Computed values

HfO2, tetragonal, S.G. P42/nmc, cation sites 6.25% Ca and 6.25% Mo, zero pressure, one Hf28Ca2Mo2O64 SQS by r2SCAN+rVV10 (remark: the tetragonal cell is distorted, and is tetragonal only on average) -> effective coordination number of O 3.1, average bond distance of O to its bonded neighbors 2.102 angstrom
dissociation of adsorbed SiHBr3 into SiHBr2* and Br* on Si-terminated t-MoSi2(112) (tetragonal) by RPBE//rev-vdW-DF2 (remark: the reactant is unbound in this method, so this means little) -> forward barrier Ea,fwd, referenced to the adsorbed reactant 0.57 eV